Q: What does r²SCAN give for monoclinic ordered GaP0.5As0.5 (#6)?
A: The unit-cell edge length a is 6.807 Å, the lattice parameter b is 3.930 Å, the c-axis lattice parameter is 9.622 Å, the mass density is 4.748 g/cm3, the mean distance to the closest neighbouring atom is 2.384 Å and the lattice angle β of the conventional cell is 90.01 deg.

Q: What does r²SCAN+rVV10 give for a (11-20)-oriented surface of rhombohedral SrZrO2 (#160) (7.3 Å film) (remark: doubtful: it includes the strain energy of another functional's geometry)?
A: The specific surface energy is 0.65 J/m^2.